{"compound": "amorphous InGaZnO4 generated with a cooling rate of 3 K/ps", "system": "Ga atom (bonded to 5 O; 3.54 Å from the defect) at an O vacancy holding one H (charge -1; as H on metal; the missing O was bonded to 1 Ga and 3 Zn; nearest metals Zn at 2.0 Å, Ga at 2.0 Å, In at 2.1 Å, Zn at 2.8 Å and Ga at 2.9 Å)", "method": "LAK on r2SCAN geometries", "remark": "such values missed their lab check; a learned potential made the glass; metals trap two of the electrons, and in HSE06 such forms are almost never as stable as charge +1", "⁷¹Ga quadrupole coupling constant (C_Q) [MHz]": -11.1}